Calculated properties

r2SCAN+U predicts that MgCo4O8 (C2/m) has a net spin moment of 0.00 μ_B/atom.